Simulation summary

When SiCl2OCH(CH2N(CH3)2)(CH3) adsorbed on Ni/Si-terminated NiSi(111) is calculated with r²SCAN+rVV10//rev-vdW-DF2 (remark: the same calculation in rev-vdW-DF2 missed its lab check), the formation energy (against CH4(g), NH3(g), H2O(g), SiH4(g), HCl(g) and H2(g)) is 0.30 eV.
We ran one-shot HSE06 on r²SCAN+rVV10 orbitals and geometries on a vacuum-separated HfO2 (110) slab containing 6 cation layers and constructed from the monoclinic structure (space group P21/c) (clean surface) (remark: not checked against measurements; the k-mesh can miss a band edge) and found that its ionisation energy (mean of both faces) is 6.86 eV, its electron affinity (mean of both faces) is 1.53 eV and its calculated band gap (counting any surface states) is 5.3 eV.
We ran r2SCAN on the interface formed by two C54-structured TiSi2 (001) surfaces separated by a layer of oxygen (28.8 atoms/nm²) (bottom first and top last, parallel alignment of close-packed rows, a-axis shortest, c-axis longest) (remark: an idealized interface; a lower structure may exist) and found that its mean Bader charge of the interlayer's O atoms is -1.58 e, its shortest O-Si distance is 1.59 Å and its shortest O-Ti distance is 1.86 Å.
We ran r²SCAN+rVV10 on C2H6 adsorbed on silanol-terminated α-cristobalite SiO2(101), 4.9 single (non-geminal) silanols per nm² (molecularly adsorbed at 0.61 per nm²) (remark: this method missed its lab check) and found that its adsorption energy (negative if bound) is -0.25 eV.
We ran r²SCAN+rVV10 on one Cs atom on free-standing graphene with a six-atom hole (one ring) whose 6 rim atoms each carry one F (at the transition state for passing through) (remark: the spin state depends on the k-mesh) and found that its Hirshfeld moment of Cs is 0.01 μB and its net spin moment is 0.75 μB.
We ran rev-vdW-DF2 with HSE06 band edges on Sc on Si's site in β-Si3N4 in P63/m (with the pure elements as reservoirs) (remark: not converged with the cell's size; not checked against measurements) and found that its formation energy with Fermi level in mid gap is 0.12 eV and its most stable charge with Fermi level in mid gap is -1 e.
When a free-standing 0.64 nm thick (100) film of TiN in Fm-3m (3 atomic layers, with 5.6 Cl atoms/nm² adsorbed in an ordered layer on the top face, 300 K, current along [011]) is calculated with r2SCAN (remark: not checked against measurements), the ballistic conductance per width (Fermi level shifted by -0.2 eV) is 7.13 G₀/nm, the ballistic conductance per width (Fermi level shifted by -0.1 eV) is 7.16 G₀/nm, the ballistic conductance per width (Fermi level shifted by +0.1 eV) is 7.66 G₀/nm and the ballistic conductance per width (Fermi level shifted by +0.2 eV) is 8.75 G₀/nm.
When one impact of a neutral 14.3 eV Xe atom on pristine platinum (111) surface (at peak projectile force in an impact at 45° to the surface normal on a slab at 0 K, incoming line at perpendicular distances of 1.84 and 1.91 Å from two uppermost Pt atoms) is calculated with r²SCAN molecular dynamics (remark: one trajectory, not a mean), the force on the projectile is 14.7 eV/Å, the distance from the projectile to the nearest Pt atom is 2.10 Å, the depth of the projectile (below the host's highest atom, negative above it) is -1.56 Å and the kinetic energy of the projectile is 6.22 eV.
We ran LAK on r²SCAN geometries on a Zn atom (with a share of the trapped electrons; neighbours O at 1.95, 2.04 and 2.11 Å; nearest metal Zn at 2.48 Å; 1.89 Å from the defect) at an O vacancy holding one H (charge -1; as H on metal; the missing O was bonded to 1 In and 3 Zn; nearest metals Zn at 1.9 Å, Zn at 2.0 Å, Zn at 2.1 Å, In at 2.1 Å and Zn at 3.0 Å) in amorphous In-Zn oxide (In:Zn = 1:3) (remark: such values missed their lab check; a learned potential made the glass; it may ionize in a larger cell; metals trap two of the electrons, and in HSE06 such forms are almost never as stable as charge +1) and found that its quadrupole coupling C_Q of ⁶⁷Zn is 15.2 MHz and its field-gradient asymmetry η is 0.75.
When the reaction MoH2(Cp)* → MoH(Cp)* + H* on Mo/N-terminated β-Mo2N(001) is calculated with harmonic transition-state theory on RPBE//rev-vdW-DF2, the log10 of the forward rate constant in s⁻¹ (200 °C) is 8.5, the log10 of the forward rate constant in s⁻¹ (300 °C) is 9.3, the log10 of the forward rate constant in s⁻¹ (400 °C) is 9.9 and the log10 of the backward rate constant in s⁻¹ (300 °C, per site at unit coverages) is 11.3.
We ran r2SCAN on a freestanding 0.56-nm-diameter nanowire oriented along the [010] direction of TiSi in Pnma (wire stoichiometry Ti3Si3, 6 atoms in the 1D unit cell) (remark: this method missed its lab check on elements' work functions; magnetic here, unlike the bulk, perhaps spuriously) and found that its work function is 3.87 eV.
We ran a collision-limit estimate on ωB97M-V//PBE0-D3(BJ) on the gas-phase reaction SnH3(CF3) → SnH3 + CF3 (remark: not checked against measurements) and found that its log10 of an upper bound on the high-pressure rate constant in s⁻¹ (200 °C) is -12.7, its log10 of an upper bound on the high-pressure rate constant in s⁻¹ (300 °C) is -7.3 and its log10 of an upper bound on the high-pressure rate constant in s⁻¹ (400 °C) is -3.6.
We ran ωB97X-D3(BJ) on the transition state of the gas-phase oxidative addition Ru(C2H5)Cp(CO) + SiH2Cl2 → Ru(SiH2Cl)(C2H5)CpCl(CO) (reaction path with spin multiplicity 1) and found that its magnitude of the imaginary frequency is 77 cm-1 and its total Hirshfeld charge on the first reactant's atoms is 0.10 e.
We ran r²SCAN+rVV10//rev-vdW-DF2 on the reaction Rh(C2H4)2(acac)* + O* → Rh(CH3C(O)CHC(CH2)O)(C2H4)2* + OH* on Rh(211) (acac: acetylacetonate) (remark: this method puts whole depositions too far uphill; the slab's lower magnetic state isn't used) and found that its reaction energy (each species adsorbed separately) is -1.66 eV.
We ran HSE06 on r²SCAN geometries on an O atom (bonded to 1 In, 1 Ga and 1 Zn at 1.83 to 2.06 Å) in low-density a-InGaZnO4 (ρ = 5.24 g/cm³) (defect-free, melt-quenched sample 6) (remark: such values missed their lab check; a learned potential made the glass) and found that its quadrupole coupling C_Q of ¹⁷O is 5.28 MHz.
We ran RPBE-D3//r²SCAN+rVV10 on adsorbed Si2Cl6 on clean InP(110) (molecularly adsorbed at 0.68 per nm²) (remark: the same calculation in r2SCAN+rVV10 missed its lab check; at best metastable, as a reacted form is lower in r2SCAN+rVV10) and found that its adsorption energy (negative if bound) is -0.86 eV.